HfO2 (amorphous, bare surface), reaction [C4H9S]* + Hf(NMe2)4 → NMe2* + [C4H9S]Hf(NMe2)3 (Hf(NMe2)4 = tetrakis(dimethylamido)hafnium) at a full inhibitor layer of butanethiol (bound by BuSH → C4H9S* + H*; 0.8 per nm²), 1.19 nm² cell, gas at 10 Pa by transition-state theory on HSE06-D3(BJ)//r²SCAN+rVV10 (remark: not checked against measurements; in the adsorbed product the ligand only bridges to the surface; one patch of a glass that a learned potential made; with estimated vibrations) => E_a for desorption of the gaseous product (Arrhenius, 250 °C) 1.55 eV, log10 of the desorption rate constant of the gaseous product in s⁻¹ at 250 °C 7.4